DFT results

(H3O)I [R3m] / HSE06 / computed band gap: 4.90 eV
InSiS3 [R-3] / HSE06 / formation energy: -0.67 eV per atom
V4O5F7 [P1] / the RPA on the spins' coupling (on r2SCAN+U's orbitals) (remark: too small to rank the orders) / lead of parallel spins by the RPA: -2 meV per magnetic atom
Fe2Co13 [I4/mmm], double counting: fixed, bands: r2scan, kelvin: 600 / r2SCAN+DMFT at 600 K with a fixed double counting / magnetic ions' share of the states at the poorer edge of the gap by DMFT, taken as 0 if there is no gap or a wide band sets it: 0.00 % / mean lasting moment of the Fe atoms by DMFT: 2.32 μB